1. tetragonal WPt₅ (P4/mmm, tetragonal): rSCAN calculated Eg 0.00 eV
2. tetragonal ZnSc₂GeO₆ (P4/mmm, tetragonal): PBEsol calculated Eg 0.00 eV
3. tetragonal MgRh₂CoC (P4/mmm, tetragonal): PBEsol calculated Eg 0.00 eV
4. monoclinic Ag₆AsPS₈ (Pm, monoclinic): evGW@r2SCAN calculated Eg 2.08 eV
5. monoclinic elemental sulfur (S) (C2/c, monoclinic): TPSSh calculated Eg 2.98 eV [experiment: S (Fddd): band gap 2.65 eV (direct)]
6. tetragonal Nb₂Mg (I4/mmm, tetragonal): HISS calculated Eg 0.00 eV
7. rhombohedral barium bismuth oxide, -3% [0001] uniaxial strain, lateral dimensions fixed: r2SCAN+D4 calculated Eg 0.61 eV
8. tetragonal Ru₃Ni (P4/mmm, tetragonal): HSE06 calculated Eg 0.00 eV